Simulation summary

CdGa4Sb4Te [R3m] (on the lattice of CdGa4Bi4Te) was studied in r²SCAN, where its minimum optical phonon frequency ω_min at the Γ point (imaginary modes negative) equals 30.14 cm-1.
trigonal SrSnSO₆ [P312] was studied in r²SCAN, where its minimum optical phonon frequency ω_min at the Γ point (imaginary modes negative) equals 129.5 cm-1, its relative permittivity εr (electronic contribution, averaged over directions) equals 3.262, its orientationally averaged refractive index in the long-wavelength limit equals 1.806 and its extraordinary minus ordinary refractive index equals -0.166.
CdZn2SeTe2 [P2] (+2.4% uniaxial strain along [010], other dimensions held) was studied in DFT-LDA, where its minimum optical phonon frequency ω_min at the Γ point (imaginary modes negative) equals 22.09 cm-1.
Within r²SCAN, rhombohedral TlScF₆ [R3̄] (at p = 5 GPa) is found to have a minimum optical phonon frequency ω_min at the Γ point (imaginary modes negative) of 69.96 cm-1.
Within HSE, TiSn2O6 [P-31m] is found to have a minimum optical phonon frequency ω_min at the Γ point (imaginary modes negative) of 86.29 cm-1.
tetragonal AgTi₄ [I4/mmm] (cell parameters taken from AgAl₄) was studied in HSE, where its minimum optical phonon frequency ω_min at the Γ point (imaginary modes negative) equals 108.2 cm-1.
trigonal In₃AlAs₂P₂ [P3m1] was studied in GGA-PBEsol, where its minimum optical phonon frequency ω_min at the Γ point (imaginary modes negative) equals 40.03 cm-1, its lattice thermal conductivity at 300 K, averaged over x, y and z equals 22.13 W m⁻¹ K⁻¹, its κL perpendicular to c at 300 K equals 24.45 W m⁻¹ K⁻¹, its c-axis phonon thermal conductivity κph at T = 300 K equals 17.50 W m⁻¹ K⁻¹ and its mean κ_lat of the monoisotopic crystal at T = 300 K equals 22.20 W m⁻¹ K⁻¹.
hexagonal Ti₂Se [P6₃/mmc] (biaxially strained by -3.6% in the (0001) plane) was studied in SevenNet-l3i5 (machine-learned potential), where its minimum optical phonon frequency ω_min at the Γ point (imaginary modes negative) equals 83.35 cm-1.
orthorhombic Cu₂SnTe₃ [Imm2] was studied in r²SCAN, where its minimum optical phonon frequency ω_min at the Γ point (imaginary modes negative) equals 47.72 cm-1.
Within MACE-MPA-0 (machine-learned potential), Li2B2ZrO6 [R-3m] is found to have a minimum optical phonon frequency ω_min at the Γ point (imaginary modes negative) of -162.7 cm-1.
Within GGA-PBEsol, hexagonal TaMoC₂ [P6̄] is found to have a minimum optical phonon frequency ω_min at the Γ point (imaginary modes negative) of 100.6 cm-1, a ρab (phonon-limited, 300 K) of 74.75 μΩ cm, a ρc (phonon-limited, 300 K) of 80.65 μΩ cm, an electron-phonon mass enhancement parameter λ of 0.813 and an electronic mean free path at T = 300 K of 2.727 nm.
Within GGA-PBEsol, hexagonal Ti₆SeO₅ [P6̄2m] (biaxially strained by +1% in the (101̄0) plane) is found to have a minimum optical phonon frequency ω_min at the Γ point (imaginary modes negative) of 166.8 cm-1.
orthorhombic TiTaNi₂Si₂ [Amm2] was studied in r²SCAN, where its minimum optical phonon frequency ω_min at the Γ point (imaginary modes negative) equals 110.3 cm-1.
Al2WO6 [P-31m] (at 2.5 GPa) was studied in r²SCAN, where its minimum optical phonon frequency ω_min at the Γ point (imaginary modes negative) equals 268.0 cm-1, its lattice thermal conductivity at 300 K, averaged over x, y and z equals 25.76 W m⁻¹ K⁻¹, its κL perpendicular to c at 300 K equals 24.14 W m⁻¹ K⁻¹, its c-axis phonon thermal conductivity κph at T = 300 K equals 29.00 W m⁻¹ K⁻¹ and its mean κ_lat of the monoisotopic crystal at T = 300 K equals 26.06 W m⁻¹ K⁻¹.
cubic GaCu₃ [Pm3̄m] was studied in HSE, where its minimum optical phonon frequency ω_min at the Γ point (imaginary modes negative) equals 148.4 cm-1.
inverse perovskite Ca₃SnO (uniaxial [111] strain of -4.5%) was studied in CHGNet 0.3.0 (machine-learned potential), where its minimum optical phonon frequency ω_min at the Γ point (imaginary modes negative) equals -185.3 cm-1.